First-principles data

Compound	System	Method	Remark	Quadrupole coupling C_Q of ¹⁷O [MHz]
amorphous InGaZnO4 quenched at 3 K/ps	O atom (bonded to 2 In, 1 Ga and 1 Zn; 3.06 Å from the defect) at interstitial H (charge +1; as a hydroxyl; nearest metals Zn at 2.4 Å, In at 2.6 Å, In at 2.7 Å, In at 2.8 Å and In at 2.8 Å)	HSE06 on r²SCAN geometries	such values missed their lab check; a learned potential made the glass	-2.83